Computed values

Formula & Symmetry & Functional & Remark & Ga₃P₂Sb–Ga₃N₂Sb mixing energy (Cm endmembers as reference) [meV atom⁻¹] \\
\hline
Ga6P3NSb2 & Cm & HSE06 & doubtful: the cell and its end members may not have kept one structure & 62.68 \\
Ga6PN3Sb2 & Cm & SevenNet-0 (machine-learned potential) & doubtful: the cell and its end members may not have kept one structure & 80.39 \\